| compound | system | theory | remark | core-level Cu 2p3/2 binding energy (from the Fermi level, calibrated to one measured line) [eV] | core-level Cu 2p3/2 binding-energy shift (relative to the substrate's own line) [eV] |
|---|---|---|---|---|---|
| bare Cu(111) | surface Cu atom (bonded to 9 Cu, and to Hf of the adsorbate; 0.3 Å below the adsorbate-free surface's top heavy atom) beside intact adsorbed HfI4, coverage 1.14 per nm² | RPBE ΔSCF on r2SCAN+rVV10 geometries | its lab check passed, but had no case like this | 933.37 | 0.56 |